At the ωB97M-V//r²SCAN+rVV10 level, the reaction SiH4 → SiH3* + H* on amorphous Al2O3 with 7.2 OH per nm² (1.11 nm² cell) (remark: r2SCAN+rVV10 missed its lab check on barriers; one patch of a glass that a learned potential made; the slab has a lower form) shows a transition-state energy (relative to the separated reactants) of 0.59 eV.
At the HSE06 on r²SCAN+rVV10 geometries level, a parallel bilayer of WSi2N4 on MoSi2N4 in AbBcBbA CaAbAaC stacking (sites lettered from the bottom, anions in capitals, strained to a common lattice) (remark: not checked against measurements) shows a theoretical band gap of 1.94 eV.